| compound | space group | functional | computed max. energy gap near EF [eV] | computed ε(lowest unoccupied) − ε(highest occupied) [eV] |
|---|---|---|---|---|
| Ag3AsS4 | Pmn2_1 | HISS+SOC | 2.173 | 2.173 |